First-principles data

Q: What does PBE give for the (11-20) surface of rhombohedral Zn2STe [R3m] (6.1 Å slab)?
A: The ionization energy is 5.48 eV.

Task: estimate the PBE0@PBE result for the (10-11) surface of corundum-type In2S3 (8.2 Å slab).
Answer: ionization energy 7.72 eV

Task: estimate the PBEsol+D3(BJ) result for the (100) surface of orthorhombic In5P3Sb2 [Imm2] (6.5 Å slab).
Answer: ionization energy 4.92 eV

Q: What does PBEsol give for a neutral Mo-on-W antisite defect in a sheet of WMo2S6 (36-site supercell)?
A: The ionization energy is 5.91 eV.

Q: What does PBEsol give for a 2D slab of Mg4CaZnCl12?
A: The ionization energy is 8.03 eV.

In the lab, CdF2 (Fm-3m) shows an ionisation energy of 11.7 eV (photoemission threshold, Ar-sputtered and annealed surface, UPS).
Task: estimate the r2SCAN result for the (111) surface of cubic CdF2 (6.2 Å slab).
Answer: ionization energy 8.60 eV

Q: What does HSE06@PBE give for the (11-20) surface of MgHgZnS3 [P3m1] (7.9 Å film)?
A: The ionization energy is 6.73 eV.

Task: estimate the PBE result for the (11-20) surface of rhombohedral AuGaSTe [R3m] (4.3 Å slab).
Answer: ionization energy 5.54 eV

Q: What does HSE06@PBE give for the (010) surface of orthorhombic K2PtS2 [Immm] (6.9 Å slab)?
A: The ionization energy is 4.67 eV.

Task: estimate the PBE result for the (111) surface of C [Fd-3m] (22.7 Å film, hydrogen-capped).
Answer: ionization energy 3.41 eV

Q: What does r2SCAN give for a 2D slab of GeSe?
A: The ionization energy is 4.67 eV.

Q: What does r2SCAN give for the (11-20) surface of trigonal Zn2SSe [P3m1] (9.9 Å slab)?
A: The ionization energy is 6.16 eV.

Task: estimate the TPSS result for the (100) surface of orthorhombic Sc2AlN3 [Cmc21] (16.0 Å slab).
Answer: ionization energy 2.59 eV

Task: estimate the HSEsol result for the (010) surface of monoclinic HfTiO4 [P21/m] (7.7 Å slab).
Answer: ionization energy 8.59 eV

Task: estimate the HSEsol result for the (100) surface of LiCuO2 [C2/m] (10.0 Å film) (remark: doubtful: the step to a band edge, which was taken from another method's bands, may not hold here).
Answer: ionization energy 7.70 eV

Task: estimate the PBE result for a 2D slab of Mo2S2SeTe (remark: doubtful).
Answer: ionization energy 4.77 eV

Task: estimate the PBE+D3(BJ) result for the (0001) surface of rhombohedral InGaO3 [R-3] (9.4 Å slab).
Answer: ionization energy 6.53 eV

Q: What does RPBE give for the (100) surface of t-ZrO2 (7.2 Å slab)?
A: The ionization energy is 5.86 eV.

Task: estimate the revTPSS result for the (110) surface of zinc-blende HfC (10.7 Å slab).
Answer: ionization energy 3.14 eV

Task: estimate the HSE06 result for Se incorporated on the I sublattice in a sheet of ZnI2 (1 of 24 replaced).
Answer: ionization energy 6.74 eV

Q: What does HSE06@PBE give for the (11-20) surface of trigonal CdZnSe2 [P3m1] (4.1 Å slab)?
A: The ionization energy is 6.62 eV.

Task: estimate the PBE0@PBE result for the (11-20) surface of trigonal Ga2AlP2As [P3m1] (5.9 Å slab).
Answer: ionization energy 6.15 eV

Q: What does PBEsol give for the (001) surface of tetragonal MgC2 [I4/mmm] (14.1 Å slab)?
A: The ionization energy is 6.79 eV.

Q: What does PBE give for the (010) surface of rhombohedral CdZn4S4Te [R3m] (8.0 Å slab)?
A: The ionization energy is 5.55 eV.

Task: estimate the PBEsol result for the (100) surface of LiSiNO [Pca21] (7.8 Å film).
Answer: ionization energy 6.06 eV

Q: What does r2SCAN+D3(BJ)-ATM give for the (11-20) surface of trigonal SnGe4Si [P3m1] (H-passivated thin film, t = 6.2 Å)?
A: The ionization energy is 4.76 eV.

Task: estimate the PBEsol result for the (110) surface of zinc-blende SnC [F-43m] (9.0 Å film, hydrogen-capped).
Answer: ionization energy 4.47 eV

Q: What does PBE+D3 give for a 2D slab of ZnGa2S4?
A: The ionization energy is 5.13 eV.

Q: What does PBE give for the (10-10) surface of hexagonal SnGe [P63mc] (H-passivated thin film, t = 11.1 Å)?
A: The ionization energy is 4.42 eV.

Task: estimate the PBEsol result for the (010) surface of monoclinic HfZrO4 [P21/m] (3.6 Å slab).
Answer: ionization energy 6.26 eV

Task: estimate the optB88-vdW result for a sheet of PbSnI6 [R3] (2 layers).
Answer: ionization energy 6.29 eV

Task: estimate the RPBE result for the (100) surface of tetragonal KAg2SbTe4 [I-42m] (18.3 Å slab).
Answer: ionization energy 4.31 eV